We ran r²SCAN on ordered Ti3Te0.5S0.5 [Amm2] (Amm2 ordering, 67% unlike pairs) and found that its total energy with respect to the Amm2 configuration with 0% unlike-atom pairs is 6.651 meV per atom.